| formula | space group | functional | main peak position of the TDDFT energy-loss function [eV] |
|---|---|---|---|
| K$_3$SrTe | P4/nmm, #129 | time-dependent r2SCAN | 8.7 |
| fluorite-type CoSi$_2$ | - | time-dependent r2SCAN | 20.8 |